Formula  Case  Method  Remark  Most strongly bound state energy found, relative to the isolated reactants [eV]  Energy change from the most tightly bound state found to the separated products [eV]
HfF4 (100) surface  ligand transfer F* + SiCl3(CH3) → Cl* + SiFCl2(CH3), which hands Cl to a top Hf atom (originally bonded to 6 F), 1.52 nm² supercell  RPBE//r2SCAN+rVV10  not checked against measurements  0.20  -0.29